{"formula": "Ti6CuAl5", "sg": "Cmmm", "xc": "DFT-r2SCAN", "orbital-resolved DOS at EF for Ti 3d (eV⁻¹ per Ti atom)": 0.57, "orbital-resolved DOS at EF for Cu 3d (eV⁻¹ per Cu atom)": 0.10, "orbital-resolved DOS at EF for Al 3p (eV⁻¹ per Al atom)": 0.13}
{"formula": "Ru2ZnSi", "sg": "Fm-3m", "xc": "DFT-r2SCAN", "orbital-resolved DOS at EF for Ru 4d (eV⁻¹ per Ru atom)": 1.43, "orbital-resolved DOS at EF for Zn 3d (eV⁻¹ per Zn atom)": 0.062, "orbital-resolved DOS at EF for Si 3p (eV⁻¹ per Si atom)": 0.14}